Computed values

hydroxylated wurtzite ZnO(0001) (5.6 bridging OH/nm²), surface Zn atom (bonded to 3 O, and to O of the adsorbate; 1.5 Å below the adsorbate-free surface's top heavy atom) beside the adsorbed product of the step O-Sn(iPr)(NMe2)2* + H2O → O-Sn(iPr)(NMe2)(OH)* + HNMe2 (earlier: Sn(iPr)(NMe2)3 binds at O-H and loses NMe2 as HNMe2), adsorbate coverage of 0.92 per nm² by r2SCAN ΔSCF on r2SCAN+rVV10 geometries (remark: its lab check passed, but had no case like this; the slab has an unscreened polarization field; the product may have lower forms) -> relaxation contribution to the Zn 2p3/2 chemical shift with respect to the substrate peak 0.08 eV
Σ9 (221) symmetric tilt boundary about [1-10] in fcc Ag, with Ga on an Ag site, 0.51 nm² of GB area per Ga atom, stretched perpendicular to the GB plane at 0 K, in-plane lattice parameters fixed, bicrystal of 80 sites, 5.8 Å minimum width, GBs 14 Å apart, strain measured from the undoped bicrystal length, tension taken as positive by RPBE (remark: not fully relaxed) -> σnn(ε = 18%) 3.5 GPa
zinc-blende silicon carbide, Si-site Mn (Mn_Si), 3C polytype, charge +1, spin 1, about Td symmetry, nucleus: Si with 4 C at 1.88 to 1.89 Å, 4.36 Å from the atom with the most spin, mean of 6 alike by PBEsol on HSE06 geometries (remark: may be spin-contaminated) -> spin-up minus spin-down electron count in the atom's Voronoi cell 0.000 electrons
monoclinic HfO2 (P21/c), Sc on Hf's site next to a vacancy of O, charge 0, spin 1/2, on the O site with 3 Hf at a mean 2.08 Å, about C1 symmetry, nucleus: Sc with 6 O at 2.05 to 2.23 Å, part of the defect, 4.1 Å from the atom with the most spin by r2SCAN on HSE06 geometries -> spin-up minus spin-down electron count in the atom's Voronoi cell 0.156 electrons
pristine Ru(0001), gain peak (mostly the C-H stretch of CH bonded to two C and Ru; the lower in wavenumber of 2 such) in the infrared difference spectrum (after less before, reacting groups only, field normal to the surface, 20 cm-1 line width) of the step RuCp2 → Ru(C5H5)* + C5H5*, 1.0 nm² supercell by r2SCAN+rVV10 (remark: not checked against measurements; the product may have lower forms) -> IR band strength gained per cell, quoted for a single line with the same peak height 1.0 km/mol
Pt vacancy on Si-terminated I4/mmm Pt2Si(110), ideal surface with the energetically preferred termination by GGA-PBEsol (remark: the same calculation in r2SCAN missed its lab check on pure metals' adatoms) -> barrier height for migration along the [-110] direction 1.01 eV, Ea of diffusion ∥ [-110], formation energy included, stoichiometric crystal at 300 °C 1.60 eV
Br/Si(100)-(2×1) (two Br per dimer, one on each atom), recoil ejection of Si from the surface, Si launched straight out along the surface normal, 4×Si-Si bonds, 3.31 Å under the highest atom, A = 1.18 nm², T = 0 K by r2SCAN+rVV10 on r2SCAN geometries (remark: the same calculation in r2SCAN missed its lab check on differences between elements' cohesive energies) -> unrelaxed binding energy of Si (cost of removal as a neutral atom, all atoms fixed) 9.00 eV
CH4 adsorbed on bare zinc-blende ZnS(110), coverage 0.82 per nm², intact by HSE06-D3//r2SCAN+rVV10 (remark: the same calculation in r2SCAN+rVV10 missed its lab check) -> Ead (negative values indicate attraction to the surface) -0.24 eV
HF2⁻-induced splitting of SiF3-OSiH3 (SiO2 model cluster) at its Si–O bond under aqueous conditions, 2 additional explicit water molecules, 1 M etchant, associative mechanism by r2SCAN-D4/SMD//B3LYP-D4 (remark: this method missed its lab check; no saddle was found, so a constrained structure stands in for it) -> Gibbs free energy of the first transition state (Si-F bond formation) relative to the separated reactants at 25 °C 23.7 kJ/mol
bare Ge(100), with buckled dimers (p(2×2)), surface Ge atom (bonded to 3 Ge, and to Si of the adsorbate; 0.5 Å below the adsorbate-free surface's top heavy atom) beside reacted Si2Cl6 (split into Cl5Si2 (on Ge) and Cl (on Ge)), coverage 0.78 per nm² by r2SCAN+rVV10 (remark: other products may be lower) -> shortest Ge-Ge bond distance 2.45 Å, maximum bond distance r_max(Ge–Ge) 2.52 Å, surface–adsorbate Ge–Si bond length 2.36 Å
GB diffusion of Zn in the Σ5 (310)[001] symmetric tilt GB of fcc Rh by r2SCAN meta-GGA (remark: this method missed its lab check) -> migration energy of the Zn–vacancy pair on Rh sites along [001] 0.89 eV, migration energy of the Zn–vacancy pair on Rh sites along [1-30] 0.89 eV, Em of the Zn interstitial/interstitialcy along [001] 1.52 eV
β-Si3N4(0001) with 6.0 surface NH2 and 6.0 surface NH species per square nanometre, reaction N-H* + Ni(acac)2 → N-Ni(acac)* + Hacac (first ligand exchange), surface cell area 1.50 nm² by r2SCAN+rVV10 -> new Ni-N bond length in the product 1.85 Å
non-polar orthorhombic (Pbcn) HfO2 with Al on 6.25% of the cation sites and H on 3.12% of the anion sites, stress-free, one quasi-random Hf30Al2O62H2 cell by DFT-LDA (remark: not checked against measurements) -> calculated band gap (counting any defect levels) 4.54 eV
chlorinated rutile TiO2(110), with 2.6 terminal Cl and 2.6 bridging Cl per nm², recoil ejection of O from the surface, 8.582 eV primary knock-on atom O, 1.26 Å deeper than the outermost atom, 2 O–Ti bonds to the slab, directed along the normal toward vacuum, 1.15 nm² cell, 0 K, one simulation by r2SCAN molecular dynamics -> change in potential energy ΔU at t = 5.53 fs 2.20 eV, change in potential energy ΔU at t = 12.59 fs 5.09 eV, change in potential energy ΔU at t = 22.21 fs 6.57 eV, change in potential energy ΔU at t = 33.07 fs 7.38 eV, change in potential energy ΔU at t = 50.27 fs 7.65 eV
adsorbed HCl on the Ni-terminated δ-phase Ni2Si(100) slab (lattice parameters b < a < c) with a preadsorbed Si coverage of 15.3 nm⁻², 1.05 nm² surface supercell by rev-vdW-DF2 (remark: this method missed its lab check on clean surfaces; an adsorbed state may be short-lived; it binds differently on the clean surface) -> change in adsorption energy relative to the clean surface (positive = weaker binding) 0.12 eV
A-lanthana, N–vacancy complex (N_O–V_O), charge 0, spin 1/2, on the O site with 6 La at a mean 2.73 Å and the O site with 4 La at a mean 2.39 Å, about Cs symmetry, nucleus: O with 4 La at 2.30 to 2.45 Å, 2.3 Å from the atom with the most spin by DD-PBE0 on HSE06 geometries -> a_iso(¹⁷O) -4.70 MHz, ¹⁷O anisotropic hfi parameter (A∥ − a)/2 -0.71 MHz, e²qQ/h for ¹⁷O -0.41 MHz, spin-up minus spin-down electron count in the atom's Voronoi cell 0.005 electrons
a-SiO2 with F at an areal density of 4.1 × 10¹⁴ cm⁻², etch step (*O)SiF3 + HF(g) + HF(g) → *OH + HF(g) + SiF4(g) (HF breaking the last Si-O back bond, with a second HF as the proton's relay; once the site has reacted with 2 HF), reaction site: Si, initial bonds to F: 1.56, 1.57 and 1.57 Å, to O: 1.60 Å, bond broken: 1.60 Å, cell area: 1.45 nm² by r2SCAN+rVV10 (remark: this method missed its lab check on barriers; one patch of a glass that a learned potential made; one site of one small amorphous model; the surface is metastable, as it has a lower form) -> Ea (from the adsorbed state) 1.06 eV, energy of the transition state with respect to the infinitely separated reactants 0.03 eV, activation energy of the reverse reaction starting from the adsorbed products 0.76 eV
W(CO)6 adsorbed on the bare (100) facet of Cu, coverage 0.99 per nm², reacted: split into WC5O5 (on Cu) and CO (on Cu), 1 W-C bond opened by vdW-DF2 (remark: the same calculation in r2SCAN+rVV10 missed its lab check; other products may be lower) -> reactive adsorption energy E_ads vs. gas-phase adsorbate (more negative = stronger binding) -0.58 eV
gaseous SbMe(OSiMe3), name: methyl(trimethylsiloxo)antimony by ωB97M-V//ωB97X-D3(BJ) (remark: not checked against measurements) -> EA_adiab 1.15 eV
initially clean GaAs(110) after adsorption of 26.6 O atoms per nm², removal of one surface atom as Ga(g), surface unit cell of 1.35 nm² by rev-vdW-DF2//r2SCAN+rVV10 (remark: not checked against measurements; a rebuilt layer, which a real surface needn't reach; an upper bound) -> E_removal (easiest site found, any ligands from the surface) 6.67 eV
Ga at the Cu(111)/β-Si3N4(0001) coincidence interface, solute coverage 1 atom per 0.50 nm², 9:1 coincidence cell, 0° rotation, Si3N4 strained -0.3% and -0.3% by r2SCAN meta-GGA (remark: not checked against measurements; an idealized interface, with no sites tried inside the Si3N4; the fracture surfaces are metastable; may not be fully relaxed; the conductor would break within itself first) -> surface segregation energy, substitutional solute in bulk Cu to the Cu fracture surface, negative if bound -0.54 eV
Mg/Ta co-substituted wurtzite GaN with cation-site fractions of 8.33% Mg and 4.17% Ta, zero stress, single Ga42Mg4Ta2N48 SQS, homogeneous polarization switching via the nonpolar h-BN-like phase by r2SCAN+rVV10 -> volume per cation at the transition state 22.44 Å3, lattice parameter ratio c/a of the transition-state structure 1.397, calculated band gap (at the transition state) 1.85 eV
monoclinic gallium(III) oxide, Al–vacancy complex (Al_Ga–V_O), with the Ga site 6-coordinated by O (⟨d⟩ = 2.00 Å) and the O site 3-coordinated by Ga (⟨d⟩ = 1.87 Å), net spin moment 1 μ_B at q = +1, 0 μ_B at q = 0, q = +1 metastable by HISS (remark: one charge is never the lowest (negative U); the pair isn't bound at some charges; such values missed their lab check) -> luminescence band width at 0 K for capture of an electron by the defect with charge +1 0.57 eV
transition state of the gas-phase oxidative addition Ru(cymene) + H2S → RuH(cymene)(SH), triplet path; cymene: p-cymene by ωB97X-D3(BJ) -> imaginary frequency magnitude 489 cm^-1, sum of Hirshfeld charges on the atoms of the first reactant -0.07 e, sum of atomic spin populations over the first reactant 1.85
a shorted capacitor of polar (Pca21) Hf0.5Zr0.5O2 (001) between Ti-ended TiN(111) electrodes, 8 cation planes thick, ordered alloy, rock-salt TiN strained to fit the film, abrupt single-domain model, polarization counted from cubic fluorite, with Nb in place of all the outermost cations and 1/2 O added for each outermost cation at its top interface, polarized toward the top interface, planes counted from the interface that the polarization points away from by r2SCAN+rVV10 (remark: not checked against measurements) -> N(EF) in cation plane 1 0.20 per eV per cation, N(EF) in cation plane 2 0.0096 per eV per cation, N(EF) in cation plane 3 0.0011 per eV per cation, N(EF) in cation plane 4 0.00010 per eV per cation, N(EF) in cation plane 5 0.00015 per eV per cation, N(EF) in cation plane 6 0.0013 per eV per cation
a-GaZnO (Ga:Zn = 1:1), Zn atom (bonded to 4 O; 3.66 Å from the defect) at an O vacancy (charge 0; the missing O was bonded to 2 Ga and 1 Zn; nearest metals Ga at 1.2 Å, Ga at 1.6 Å, Zn at 2.1 Å, Zn at 2.8 Å and Ga at 3.2 Å) by LAK on r2SCAN geometries (remark: such values missed their lab check; a learned potential made the glass) -> ⁶⁷Zn C_Q 19.7 MHz
Ge–O bond cleavage in Ge(OH)3-OGe(OH)3 (a cluster model of GeO2) by F⁻ in aqueous solution, 1 further explicit water, etchant at 1 mol/L, associative path by ωB97M-V/SMD//B3LYP-D4 (remark: this method missed its lab check; with so few waters the separated reactants lie too high, so the etchant seems too reactive) -> complexation free energy at 25 °C (reactant complex minus separated reactants) -34.8 kJ/mol, Gibbs free energy of the first transition state (Ge-F bond formation) relative to the separated reactants at 25 °C -26.3 kJ/mol, G(adduct intermediate) − G(separated reactants) at 25 °C -46.0 kJ/mol, ΔG_TS2 relative to the free reactants (Ge-O breaking, T = 25 °C) 15.1 kJ/mol, Gibbs energy ΔG of the post-reactive complex relative to the reactants at infinite separation (25 °C) -38.2 kJ/mol
polar Pca2₁ Hf0.75Zr0.25O2 containing Mg on 3.12% of cation sites together with compensating O-site vacancies on 1.56% of O sites, σ = 0, Hf23Zr8MgO63 SQS (one configuration), monodomain, direction 1 = longest axis, direction 3 = +P defined from the fluorite structure by DFT-LDA (remark: not checked against measurements) -> piezoelectric charge coefficient (d33) -2.4 pm/V, piezoelectric charge coefficient (d31) -0.9 pm/V, piezoelectric charge coefficient (d32) -2.3 pm/V, piezoelectric charge coefficient (d15) -1.6 pm/V, piezoelectric charge coefficient (d24) 8.2 pm/V, d33,f of a substrate-clamped film along the c axis -3.53 pm/V
Sn adatom on freestanding 1H-MoS2 (monolayer) with one Mo atom substituted by Re by HSE06+rVV10 on r2SCAN+rVV10 geometries (remark: the same calculation in r2SCAN+rVV10 missed its lab check) -> saddle-point energy for permeation relative to the free atom 3.14 eV, transition-state energy of through-layer migration, adatom on the pristine layer as reference 4.29 eV
cubic intermetallic OsAl (Pm-3m), vacancy-mediated migration of W, solute W substituted for Os plus an Os vacancy as the starting pair, whose minimum-energy configuration has W on the Al site, rich conditions bounded by the pure elements or by vacancies forming spontaneously, ignoring competing phases by PBEsol on r2SCAN geometries (remark: the same calculation in r2SCAN missed its lab check; may not be converged with the cell's size; an upper bound; diffusion in real samples may be far faster) -> activation energy of diffusion with equilibrium vacancies, Os-rich 4.09 eV, activation energy of diffusion with equilibrium vacancies, Al-rich 3.39 eV
α-Al2O3 (R-3c), F on O's site next to La on Al's site, charge 0, spin 1/2, about C1 symmetry, nucleus: La with 9 O at 2.15 to 3.05 Å and 1 F at 2.22 Å, part of the defect, 3.09 Å from the atom with the most spin by PBEsol on HSE06 geometries (remark: this charge is never the stable one) -> spin-up minus spin-down electron count in the atom's Voronoi cell 0.199 electrons
the reaction Mo(N(CH3)2)4* → Mo(CH3NCH2)(N(CH3)2)3* + H* on Mo/Si-terminated tetragonal MoSi2(110) by RPBE//rev-vdW-DF2 -> activation energy (Ea) relative to the adsorbed reactant state 0.69 eV, saddle-point energy with respect to the gaseous reactant 0.08 eV